Computed values

ordered Hf0.5Zr0.5O2 in Pc, yttrium–nitrogen defect pair (YZr–NO), polar ortho. phase, Hf and Zr (001) planes stacked alternately, O site of coordination number 3, net charge +1, C1 defect symmetry
functional: PBEsol at r2SCAN's lattice
N–O bond length at the defect: 1.368 Å